| compound | symmetry | case | functional | VBM depth below vacuum [eV] |
|---|---|---|---|---|
| CoPtF₆(101̄0) | R3̄ | 7.2 Å thick film | HISS | 9.02 |
| MgPb3S4 | R-3m | (10-10) surface, 5.8 Å film | r2SCAN meta-GGA | 4.86 |
| Cs₂Al₂P₂S(0 1 0) | C2/m | 7.9 Å thick film | HSE06 hybrid DFT | 4.31 |
| Ge₄S₂SeTe(0 1 0) | P2₁/m | 3.9 Å thick film | r2SCAN meta-GGA | 4.97 |